GGA-PBE predicts that CaCdPt5Zn5 in P3m1 has a mean density of states in a window of roughly ±0.4 eV centred on E_F of 0.416 states/eV per atom.

GGA-PBEsol predicts that AgAl4Co2Ni in Pmmm, orthorhombic (-1% uniaxial strain along [100]) has a total magnetic moment per atom of 0.11 Bohr magnetons per atom.

GGA-PBEsol predicts that ordered Ga0.5Al0.5N in P3m1, trigonal (P3m1 order with 17% unlike pairs) has a formation energy from the elements of -1.07 eV per atom.

LAK predicts that AsK2Li in P63/mmc, hexagonal has a computed VBM–CBM gap of 1.12 eV.